Calculated properties

We ran r2SCAN+rVV10 on wurtzite AlN co-doped with Mg (25% of cation sites) and Zr (25% of cation sites) (zero pressure, single Al24Mg12Zr12N48 SQS realization, lowest switching path found with all atoms free to move independently, 48 f.u.) (remark: not checked against measurements) and found that its polarization switching barrier is 38.3 meV per formula unit.
When the gas-phase dissociative electron attachment e⁻ + S(OMe)2 → S(OMe)⁻ + OCH3 is calculated with r2SCAN-D4//ωB97X-D3(BJ) (remark: not checked against measurements), the thermodynamic threshold energy at 0 K is 0.94 eV.
When the B_Ge defect in alpha-quartz germanium dioxide (charge +1, spin 1, about C1 symmetry, nucleus: O with 1 B at 1.56 Å and 1 Ge at 1.90 Å, with the most spin) is calculated with DFT-HSE06 (remark: a lower, rearranged state exists; the sign means little, as η is near 1), the ¹⁷O nuclear quadrupole coupling e²Qq/h is -12.3 MHz and the η is 0.92.
We ran DLPNO-CCSD(T)/CBS//B3LYP-D4 plus ωB97M-V/SMD solvation on the aqueous cleavage of the Si-F bond of Si(SiH3)3-F (a cluster model of silicon after a halogen's etch) by water (3 further explicit waters, in pure water, associative path) (remark: this method missed its lab check; the change with temperature is unreliable) and found that its log10(k_Eyring/s⁻¹) per bond at 80 °C in pure water is -2.9 and its log10(k_Eyring/s⁻¹) per bond at 160 °C in pure water is -1.7.
We ran DFT-PBEsol on ruthenium aluminide (space group Pm-3m) (shear plane (110), shear direction [1-10], remaining stresses zero) (remark: the same calculation in r2SCAN missed its lab check) and found that its τ_ideal (true shear stress, first peak) is 17.8 GPa.
When the Bi_Si–N_i complex in c-silicon (charge 0, Cs symmetry, local vibrational mode: the 3rd highest of 3, mostly of atoms other than the defect's N) is calculated with RPBE at r2SCAN's lattice, the harmonic vibrational frequency (64-site supercell, single k-point) is 572 cm⁻¹.
When interstitial H in amorphous In-Ga-Zn oxide (In:Ga:Zn = 1:4:1) (charge -1, as a hydroxyl whose O is bonded to Ga at 2.08 Å, Ga at 2.12 Å, In at 2.28 Å, with the next O 2.6 Å from H) is calculated with DFT-r2SCAN (remark: a learned potential made the glass; this method's wavenumbers just missed their lab check), the ω(O-H), harmonic stretch is 3628 cm⁻¹, the O–H bond distance is 0.974 Å and the Bader charge of H is 0.58 e.
We ran r2SCAN+rVV10 on the reaction O-H* + MoOCl4 → O-MoOCl3* + HCl on methylated amorphous SiO2 (a model of SiOCH), with 2.8 Si-CH3 and 1.4 OH per nm² (1.45 nm² cell) (remark: one patch of a glass that a learned potential made; the slab may have a lower form) and found that its newly formed Mo-O bond length in the product is 1.86 Å.
We ran HSE06 on r2SCAN+rVV10 geometries on ZrO2 + 6.25 at.% Al (cation basis), orthorhombic Pbca, antipolar, with 1.56% of O sites empty to balance the dopant charge (epitaxially strained to the (111) plane of the polar phase at 0% biaxial strain, in its own lowest-energy orientation, single Zr30Al2O63 SQS) (remark: not checked against measurements) and found that its energy referenced to the polar Pca21 film is 18.2 meV per formula unit.
We ran RPBE//rev-vdW-DF2 on SiH2N(CH3)2* dissociation into N(CH3)2* and SiH2* on the Co/Si-terminated CoSi(100) surface (remark: not checked against measurements) and found that its reaction energy with each species adsorbed separately is 0.19 eV.
When ZrO2:Ce (Pca2₁, Ce on 6.25% of cation sites) ((001) layer biaxially strained by +1%, one Zr30Ce2O64 quasirandom cell, no configurational averaging) is calculated with r2SCAN+rVV10, the V per cation is 34.85 Å^3, the average anion off-centering along the polar direction, relative to the fluorite sites is 0.267 Å and the mean of the two in-plane normal stresses (positive in tension) is 4.1 GPa.
When the gas-phase reaction Cu(hfac)2(NCMe) → Cu(hfac)2 + MeCN (NCMe: acetonitrile, hfac: hexafluoroacetylacetonato) is calculated with a collision-limit estimate on ωB97M(2)//PBE0-D3(BJ) (remark: not checked against measurements), the upper-bound log10 k(p→∞) at 200 °C, with k in s⁻¹ is 12.3.
We ran DFT-PBEsol on Al0.67Sc0.33N in the flat-layer P6_3/mmc-type hexagonal structure (planarity imposed), cation sites 12.5% occupied by Ti and 4.17% vacant for charge neutrality (fully relaxed, single Al24Sc16Ti6N48 SQS) (remark: not checked against measurements) and found that its unit-cell edge length a is 3.469 Å and its cell length c is 4.270 Å.
We ran binary-encounter-Bethe (BEB) theory on Hartree-Fock orbitals with an ωB97M-V threshold on gaseous Si(OMe)3(OCH2CF3) (name: trimethoxy(2,2,2-trifluoroethoxy)silane) (remark: not checked against measurements) and found that its total ionisation cross section σ_ion for 100 eV electrons is 22.0 Å², its total ionisation cross section σ_ion for 200 eV electrons is 19.0 Å², its total ionisation cross section σ_ion for 500 eV electrons is 11.9 Å² and its total ionisation cross section σ_ion for 1000 eV electrons is 7.43 Å².
When tetragonal (P42/nmc) ZrO2 with Y on 6.25% of the cation sites and compensating vacancies on 1.56% of the O sites (clamped to the polar phase's (111) plane at -1% biaxial strain, in its own lowest orientation, one quasi-random Zr30Y2O63 cell) is calculated with DFT (LDA) (remark: the same calculation in r2SCAN+rVV10 missed its lab check), the energy referenced to the polar Pca21 film is -25.7 meV per formula unit.
When P-substituted 4H-SiC (P63mc, 2.78% of C atoms replaced, dopant density 1.3×10²¹ cm⁻³) (ordered array of neutral impurities on hexagonal (h) sites, 4 nearest-neighbor Si, pure host's r2SCAN lattice, local symmetry 3m, spin-orbit coupling neglected) is calculated with HSE06 on r2SCAN geometries (remark: not checked against measurements), the computed host Eg without dopants is 3.137 eV.
When the reaction MoCl5 → MoCl4* + Cl* at a full inhibitor layer of butanethiol (bound by BuSH → C4H9S* + H*; 5.1 per nm²), less one molecule per cell, on clean C54-TiSi2(001) (1.57 nm² slab cell, gas phase at 10 Pa) is calculated with transition-state theory on r2SCAN+rVV10 (remark: not checked against measurements; no saddle was found; the product can fall back, so it assumes a further step that takes 1 s; the products lie above the transition state; the slab has a lower form; with estimated vibrations), the log10 of the site-normalised net rate (s⁻¹) at 250 °C, parallel reactions not considered is -11.8, the log10 of the site-normalised net rate (s⁻¹) at 400 °C, parallel reactions not considered is -9.1 and the log10 of the site-normalised net rate (s⁻¹) at 550 °C, parallel reactions not considered is -8.1.
When an isolated pair of neutral Ar and Sr atoms (lowest electronic state found, spin-unrestricted) is calculated with scalar-relativistic r2SCAN, the net number of unpaired spins at a separation of 2 Å is 0.00, the net number of unpaired spins at a separation of 2.2 Å is 0.00, the net number of unpaired spins at a separation of 2.4 Å is 0.00, the net number of unpaired spins at a separation of 2.6 Å is 0.00, the net number of unpaired spins at a separation of 2.8 Å is 0.00 and the net number of unpaired spins at a separation of 3 Å is 0.00.
When InP (F-43m) with Be on 1.56% of the In sites (3.1×10²⁰ cm⁻³) (periodic array of neutral dopants, at the undoped r2SCAN+rVV10 lattice, no spin-orbit coupling) is calculated with TASK on r2SCAN geometries (remark: not checked against measurements), the computed host Eg without dopants is 1.814 eV.
When the aqueous complexation of the [Ag(H2O)5]⁺ cation by the C2H4NO2⁻ anion to produce [Ag(C2H4NO2)(H2O)3] + 2 H2O (ligand, in any protonation state: glycinate) is calculated with PBE0-D3(BJ)/SMD//B3LYP-D4 with no outer waters (remark: the same calculation in ωB97M-V/SMD missed its lab check; the method's mean absolute error on like measurements is 8.8 log units; a structure keeps a stray imaginary mode), the decadic logarithm of the complexation constant at 25 °C is 8.7.
We ran r2SCAN on HSE06 geometries on the C_N–v_O complex in disilicon dinitride oxide (space group Cmc21) (charge +2, spin 1/2, about C1 symmetry, nucleus: O with 2 Si at 1.62 Å, 2.81 Å from the atom with the most spin) (remark: in a test radical the isotropic part was over 25% off the all-electron value) and found that its isotropic hyperfine interaction with the oxygen-17 nucleus is -6.07 MHz and its oxygen-17 anisotropic hyperfine constant b, defined by A∥ = a + 2b is -3.96 MHz.
When the Al adatom on the Os2Al3-type Ru2Al3(001) surface with Al termination (bulk-terminated, minimum-surface-energy termination) is calculated with DFT-r2SCAN (remark: this method missed its lab check on pure metals' adatoms; uses lower magnetic states in which it wasn't relaxed), the migration energy Em is 0.25 eV and the diffusion activation energy Q = E_f + Em, stoichiometric crystal at 300 °C is 2.32 eV.
When B2 YRh (space group Pm-3m) is calculated with r2SCAN + Boltzmann transport with electron-phonon scattering (remark: this method missed its lab check; may not be converged), the resistivity due to electron-phonon scattering at 295 K is 5.54 μΩ cm and the electron mean free path at 295 K, ρλ/ρph is 26.5 nm.
We ran LAK on r2SCAN geometries on an O atom (bonded to 1 In and 2 Ga at 1.85 to 2.09 Å) in In-Ga-Zn oxide (amorphous, 3:2:1 metal atomic ratio) (defect-free quenched configuration #1) (remark: such values missed their lab check; a learned potential made the glass) and found that its electric quadrupole coupling constant C_Q of the O-17 nucleus is 3.81 MHz.